Calculated properties

Compound & System & Method & Remark & Result \\
\hline
Mo(NH$_3$)Cl(ads) on β-Mo$_2$N(001) (Mo/N-term.) & - & optB88-vdW//rev-vdW-DF2 & the same calculation in rev-vdW-DF2 missed its lab check & reaction energy to form it from solid molybdenum and gaseous HCl, NH$_3$ and H$_2$ -1.66 eV \\
cyclo-C(CHC)CCCHCH adsorbed on Ru(10-15) & - & r2SCAN+rVV10//rev-vdW-DF2 & the same calculation in rev-vdW-DF2 missed its lab check & energy of formation from CH$_4$(g) and H$_2$(g) 7.46 eV \\
a-InGaZnO (In:Ga:Zn = 3:1:1) with one O atom replaced by F & threefold O site in the pristine host with Zn at 1.92 Å and In at 2.06 and 2.08 Å, E$_F$ = E$_C$, ½F$_2$ and ½O$_2$ as references & r2SCAN & a learned potential made the glass; not checked against measurements; one site in one model & E$_f$ (q = +1) -1.49 eV \\
interstitial O$_2$ in low-density a-InGaZnO$_4$ (5.24 g/cm³) & site next to a void, relaxing at q = 0 to triplet O$_2$ with no O–metal bonds, Fermi level at the CBM, referenced to gas-phase O$_2$ & HISS & a learned potential made the glass; not checked against measurements, and a related check on crystals missed; without dispersion; one site in one model & E$_f$ (q = 0) 0.01 eV; E$_f$ (q = -1) -0.22 eV; E$_f$ (q = -2) -1.32 eV \\